Simulation summary

compound & symmetry & functional & remark & result & experimental value \\
\hline
Cd3Y3RhCuZn & P-62c & MACE-MPA-0 (machine-learned potential) & - & c44 44.65 GPa; Hill-averaged Poisson ratio 0.324; polycrystalline P-wave velocity 3.889 km s⁻¹; transverse elastic wave velocity in the polycrystal 1.986 km s⁻¹; Debye temperature Θ_D from the average sound velocity 238.0 K & - \\
Cd3HgSeTe3 & P3m1 & PET-OMat-S (machine-learned potential) & - & c44 11.74 GPa; Hill-averaged Poisson ratio 0.329; polycrystalline P-wave velocity 3.012 km s⁻¹; transverse elastic wave velocity in the polycrystal 1.521 km s⁻¹; Debye temperature Θ_D from the average sound velocity 155.5 K & - \\
titanium indium silicide (Ti2InSi) & P4/mmm & PET-OMAD-S (machine-learned potential) & - & c44 73.17 GPa; Hill-averaged Poisson ratio 0.323; polycrystalline P-wave velocity 5.419 km s⁻¹; transverse elastic wave velocity in the polycrystal 2.769 km s⁻¹; Debye temperature Θ_D from the average sound velocity 364.9 K & - \\
Ta7Ni intermetallic & I4/mmm & MACE-MPA-0 (machine-learned potential) & - & c44 60.33 GPa; Hill-averaged Poisson ratio 0.383; polycrystalline P-wave velocity 4.173 km s⁻¹; transverse elastic wave velocity in the polycrystal 1.815 km s⁻¹; Debye temperature Θ_D from the average sound velocity 236.3 K & - \\
scandium aluminate & R-3 & MACE-MPA-0 (machine-learned potential) & - & c44 83.43 GPa; Hill-averaged Poisson ratio 0.244; polycrystalline P-wave velocity 8.414 km s⁻¹; transverse elastic wave velocity in the polycrystal 4.898 km s⁻¹; Debye temperature Θ_D from the average sound velocity 752.9 K & ScAlO3 (Pnma): transverse speed of sound = 4.86 km/s (polycrystal, bulk density 4.15 g/cm3); ScAlO3 (perovskite, Pnma): longitudinal speed of sound = 10.08 km/s (isotropic aggregate value) \\
RhTi4Al5 intermetallic & P4/mmm & PET-MAD-S 1.6 (machine-learned potential) & - & c44 107.8 GPa; Hill-averaged Poisson ratio 0.244; polycrystalline P-wave velocity 7.003 km s⁻¹; transverse elastic wave velocity in the polycrystal 4.075 km s⁻¹; Debye temperature Θ_D from the average sound velocity 538.8 K & - \\
hafnium niobium boride (Hf2NbB6) & P6/mmm & PET-MAD-S 1.6 (machine-learned potential) & - & c44 223.0 GPa; Hill-averaged Poisson ratio 0.146; polycrystalline P-wave velocity 6.938 km s⁻¹; transverse elastic wave velocity in the polycrystal 4.468 km s⁻¹; Debye temperature Θ_D from the average sound velocity 685.6 K & - \\
chromium manganese gold nitride (CrMn2AuN) & P4/mmm & r2SCAN meta-GGA & doubtful & c44 86.70 GPa; Hill-averaged Poisson ratio 0.253; polycrystalline P-wave velocity 5.221 km s⁻¹; transverse elastic wave velocity in the polycrystal 3.001 km s⁻¹; Debye temperature Θ_D from the average sound velocity 421.0 K & - \\
V2Pb intermetallic & I4/mmm & PET-OMat-S (machine-learned potential) & - & c44 68.17 GPa; Hill-averaged Poisson ratio 0.275; polycrystalline P-wave velocity 4.360 km s⁻¹; transverse elastic wave velocity in the polycrystal 2.429 km s⁻¹; Debye temperature Θ_D from the average sound velocity 313.1 K & - \\
Fe4Co3 intermetallic & I4/mmm & MEAM (force field) & - & c44 153.8 GPa; Hill-averaged Poisson ratio 0.322 & - \\
Sc2FeAl4Ge2 & I4/mmm & MACE-MPA-0 (machine-learned potential) & - & c44 44.70 GPa; Hill-averaged Poisson ratio 0.259; polycrystalline P-wave velocity 6.334 km s⁻¹; transverse elastic wave velocity in the polycrystal 3.611 km s⁻¹; Debye temperature Θ_D from the average sound velocity 463.3 K & - \\
Ta8Hg intermetallic & I4/mmm & PET-OMAD-S (machine-learned potential) & - & c44 73.43 GPa; Hill-averaged Poisson ratio 0.390 & - \\